| compound | case | theory | result |
|---|---|---|---|
| hexagonal wurtzite AlN containing boron on 25% of cation sites, arranged as whole columns along [0001] | Al36B12N48 cell at zero stress, uniform ferroelectric switching through the h-BN-like structure | PBEsol | half of the polarisation reversal 2P_s along the c-axis 144.3 μC/cm2 |
| B-doped wurtzite AlN with B on 12.5% of cation sites | zero stress, one Al42B6N48 SQS supercell, coherent switching path through the planar layered-hexagonal structure | r2SCAN+rVV10 | half of the polarisation reversal 2P_s along the c-axis 141.5 μC/cm2; mean distance moved by the anions relative to the cations 1.160 Å; Z* of an anion averaged over its travel -2.97 e |
| Gd-doped wurtzite AlN with Gd on 8.33% of cation sites | (0001) thin film, in-plane biaxial strain -1%, one Al44Gd4N48 quasirandom supercell, homogeneous ferroelectric switching along the path through the planar h-BN-like configuration | LDA | half of the polarisation reversal 2P_s along the c-axis 133.5 μC/cm2 |
| Sc-doped wurtzite GaN with Sc on 8.33% of cation sites | (0001) thin film, in-plane biaxial strain +1%, one Ga44Sc4N48 quasirandom supercell, homogeneous ferroelectric switching along the path through the planar h-BN-like configuration | LDA | half of the polarisation reversal 2P_s along the c-axis 128.6 μC/cm2 |
| Sc-doped wurtzite AlN with Sc on 25% of cation sites | (0001) thin film, in-plane biaxial strain -1%, one Al36Sc12N48 quasirandom supercell, homogeneous ferroelectric switching along the path through the planar h-BN-like configuration | r2SCAN | half of the polarisation reversal 2P_s along the c-axis 123.1 μC/cm2 |
| Mg-doped wurtzite ZnO with Mg on 66.7% of cation sites | (0001) thin film, in-plane biaxial strain +2%, one Mg32Zn16O48 quasirandom supercell, homogeneous ferroelectric switching along the path through the planar h-BN-like configuration | LDA | half of the polarisation reversal 2P_s along the c-axis 67.5 μC/cm2 |
| wurtzite Al0.67Sc0.33N with Ga on 16.7% of the cation sites | (0001) film at +2% biaxial strain, one quasi-random Al24Sc16Ga8N48 cell, uniform polarization reversal through the layered hexagonal structure | LDA | half of the polarisation reversal 2P_s along the c-axis 96.2 μC/cm2 |
| wurtzite AlN with Sc on 16.7% of the cation sites, with the dopants filling whole columns along c | stress-free, Al40Sc8N48 cell, uniform polarization reversal through the layered hexagonal structure | r2SCAN+rVV10 | half of the polarisation reversal 2P_s along the c-axis 122.4 μC/cm2; mean distance moved by the anions relative to the cations 1.120 Å; Z* of an anion averaged over its travel -2.98 e |
| Ga-doped wurtzite Al0.67Sc0.33N with Ga on 8.33% of cation sites | (0001) thin film, in-plane biaxial strain +3%, one Al28Sc16Ga4N48 quasirandom supercell, homogeneous ferroelectric switching along the path through the planar h-BN-like configuration | PBEsol | half of the polarisation reversal 2P_s along the c-axis 83.4 μC/cm2 |
| hexagonal wurtzite GaN with a cation-site Mg fraction of 2.08% and an anion-site O fraction of 2.08% | zero stress, one Ga47MgN47O SQS supercell, coherent switching path through the planar layered-hexagonal structure | r2SCAN | half of the polarisation reversal 2P_s along the c-axis 131.9 μC/cm2 |
| wurtzite ZnO doped with Mg (50% of all cation sites), with the dopants restricted to alternating c-planes | Zn24Mg24O48 cell at zero stress, uniform ferroelectric switching through the h-BN-like structure | r2SCAN+rVV10 | half of the polarisation reversal 2P_s along the c-axis 79.6 μC/cm2; mean distance moved by the anions relative to the cations 1.154 Å; Z* of an anion averaged over its travel -2.02 e |
| Sc-doped wurtzite AlN with Sc on 33.3% of cation sites | (0001) thin film, in-plane biaxial strain -1%, one Al32Sc16N48 quasirandom supercell, homogeneous ferroelectric switching along the path through the planar h-BN-like configuration | PBEsol | half of the polarisation reversal 2P_s along the c-axis 115.6 μC/cm2 |
| Gd-doped wurtzite GaN with Gd on 16.7% of cation sites | (0001) thin film, in-plane biaxial strain +1%, one Ga40Gd8N48 quasirandom supercell, homogeneous ferroelectric switching along the path through the planar h-BN-like configuration | LDA | half of the polarisation reversal 2P_s along the c-axis 118.3 μC/cm2 |
| Mg-doped wurtzite ZnO with Mg on 16.7% of cation sites | (0001) thin film, in-plane biaxial strain -1%, one Zn40Mg8O48 quasirandom supercell, homogeneous ferroelectric switching along the path through the planar h-BN-like configuration | r2SCAN+rVV10 | half of the polarisation reversal 2P_s along the c-axis 88.6 μC/cm2; mean distance moved by the anions relative to the cations 1.300 Å; Z* of an anion averaged over its travel -1.97 e |
| w-ZnO | (0001) film, +1% biaxial strain, homogeneous polarization switching via the h-BN-like structure | r2SCAN | half of the polarisation reversal 2P_s along the c-axis 80.5 μC/cm2 |
| Y-doped wurtzite Al0.67Sc0.33N with Y on 16.7% of cation sites | zero stress, one Al24Sc16Y8N48 SQS supercell, coherent switching path through the planar layered-hexagonal structure | r2SCAN+rVV10 | half of the polarisation reversal 2P_s along the c-axis 89.5 μC/cm2; mean distance moved by the anions relative to the cations 0.915 Å; Z* of an anion averaged over its travel -3.07 e |